| Crystal | Case | Theory | Remark | Switching barrier [meV per formula unit] |
|---|---|---|---|---|
| Sr/Ti co-substituted wurtzite GaN with cation-site fractions of 8.33% Sr and 8.33% Ti | zero external stress, single Ga40Sr4Ti4N48 SQS cell, lowest-lying free (unconstrained) switching path found, 48-f.u. cell | r2SCAN+rVV10 | not checked against measurements; may be too low | 87.9 |